Q: What does HSE give for Ba₄CaO₅ in No. 87?
A: The calculated Eg (direct) is 3.548 eV.

Task: estimate the r²SCAN result for Cu2HgGa2S5 in Cm.
Answer: calculated Eg (direct) 0.336 eV

Task: estimate the LDA result for calcium metatantalate (CaTa₂O₆) in No. 123.
Answer: calculated Eg (direct) 2.639 eV

Q: What does LDA give for an isolated sheet of Mo₂S₂SeTe (under an in-plane biaxial strain of +1.6%)?
A: The calculated Eg (direct) is 1.367 eV.

Q: What does evGW0@r²SCAN give for Cd3Zn2Se3Te2 in Cm (-1.5% uniaxial strain along [100])?
A: The calculated Eg (direct) is 1.617 eV.

Q: What does HSEsol give for Mg2HgZn2S5 in I-4m2?
A: The calculated Eg (direct) is 2.450 eV.

Q: What does HSE give for 2H-YCuO₂ in No. 194?
A: The calculated Eg (direct) is 4.101 eV and the directional harmonic mean hole mass ⟨1/mh*⟩⁻¹ is 2.769 mₑ.

Task: estimate the PBE0 result for BaLa₂Nb₂O₉ in No. 139.
Answer: calculated Eg (direct) 3.916 eV